Task: estimate the optPBE-vdW result for a substitutional Ga impurity at the Zn site in ZnInGeAs₃ [Cm, #8] (1/6 substitution) (remark: doubtful: it includes the strain energy of another functional's geometry).
Answer: substitution energy 0.02 eV

Task: estimate the r2SCAN result for a substitutional Co impurity at the Ni site in Ca₄Ni [R3̄m, #166] (1/7 substitution).
Answer: lattice parameter a 7.874 Å, c-axis lattice parameter 9.653 Å, mean dopant-site bond length (CN = 6) 2.755 Å and ΔV_atom/V_atom -0.354 %

Task: estimate the r2SCAN result for Pt4BiSb3As4 [R3].
Answer: volume 20.8 Å3/atom

Q: What does PBEsol give for a substitutional Sc impurity at the Ca site in calcium orthostannate [Pbam, #55] (1/8 substitution)?
A: The substitution energy is 0.20 eV.

Task: estimate the r2SCAN+D3(BJ) result for Ga₆Te₄SeS [Cm, #8].
Answer: hole effective mass m_h* harmonically averaged over directions 0.490 m_e

Q: What does rev-vdW-DF2 give for Hf2Zr3S7Se3 [Cm] (remark: doubtful: it includes the strain energy of another functional's geometry)?
A: The formation energy from the elements is -1.65 eV/atom.

Q: What does r2SCAN give for Y₃GaSe₂(010) surface [Immm, #71] (film 11.5 angstroms in thickness)?
A: The DOS within ~0.2 eV of E_F is 0.277 states/eV per atom.

Task: estimate the PBEsol result for the (101) surface of V4Pt5Au [P4/mmm] (10.7 Å film).
Answer: magnetic moment 0.14 μB/atom

Task: estimate the HSE06 result for SrLa₂Cu₆ [P6/mmm, #191].
Answer: DOS within ~0.2 eV of E_F 0.532 states/eV per atom

Task: estimate the LDA result for SrPb₂F₆(001) surface [Immm, #71] (film 12.4 angstroms in thickness).
Answer: EA 2.25 eV

Q: What does r2SCAN+SOC give for Nb₄SnC₂S(112̄0) surface [P6̄m2, #187] (film 8.1 angstroms in thickness)?
A: The DOS within ~0.2 eV of E_F is 0.610 states/eV per atom.

Task: estimate the HSE06 result for a substitutional S impurity at the O site (4-fold site) in Mg₂BiAsO₆ [Cmcm, #63] (1/24 substitution).
Answer: calculated widest gap in the density of states around E_F 4.116 eV and calculated HOMO-LUMO gap 4.116 eV

Q: What does HISS give for InGaSSe(100) surface [Pmn2₁, #31] (film 9.7 angstroms in thickness)?
A: The calculated lowest direct bandgap is 2.094 eV.

Task: estimate the mBEEF result for a substitutional C impurity at the O site (site 2 of 2) in magnesium metasilicate post-perovskite (1/36 substitution) (remark: doubtful: it includes the strain energy of another functional's geometry).
Answer: substitution energy 8.31 eV

Q: What does rMS-RPBEl give for the (100) surface of Mo2RuNi [I4/mmm] (7.6 Å film)?
A: The vacuum work function is 4.28 eV.

Task: estimate the MS1 result for a neutral Sn vacancy in TiNb2Sn [P42/mmc] (32-atom cell) (remark: doubtful: the average over energy may be far from the value at the Fermi level itself, and can even change the other way).
Answer: DOS within ~0.4 eV of E_F 1.215 states/eV per atom